Simulation summary

We ran r2SCAN+rVV10 on a bilayer of GaSe-type Ga2SeTe (Se-Ga-Ga-Te from the bottom) on GaSe-type Ga2SeTe (Te-Ga-Ga-Se from the bottom) with its upper layer shifted 1/6 of the cell's long diagonal from AbbA AbbA stacking (sites lettered from the bottom, anions in capitals, AbbA BccB is at 1/3) (remark: not checked against measurements) and found that its sliding energy measured from the AbbA BccB registry is 51.76 meV per unit cell, its vertical separation between the closest atomic planes of neighboring layers is 3.665 Å and its change in electrostatic potential from the bottom vacuum to the top vacuum is -1.3 mV. We ran optB86b-vdW on a bilayer of GaSe-type Ga2SSe (Se-Ga-Ga-S from the bottom) on GaS in AbbA AbbA stacking (sites lettered from the bottom, anions in capitals, strained to a common lattice) (remark: not checked against measurements; sensitive to the choice of valence shells) and found that its sliding energy measured from the AbbA BccB registry is 61.75 meV per unit cell and its vertical separation between the closest atomic planes of neighboring layers is 3.793 Å. When a bilayer of GaSe-type Ga2SSe (Se-Ga-Ga-S from the bottom) on GaSe with its upper layer shifted 7/12 of the cell's long diagonal from AbbA AbbA stacking (sites lettered from the bottom, anions in capitals, strained to a common lattice, AbbA BccB is at 1/3) is calculated with r2SCAN+rVV10 (remark: not checked against measurements), the sliding energy measured from the AbbA BccB registry is 7.05 meV per unit cell, the vertical separation between the closest atomic planes of neighboring layers is 3.380 Å and the change in electrostatic potential from the bottom vacuum to the top vacuum is -210.7 mV.